| crystal | symmetry | theory | formation energy per atom [eV/atom] |
|---|---|---|---|
| PrTc₄Si₂ | Cmmm | r2SCAN meta-GGA | -0.5 |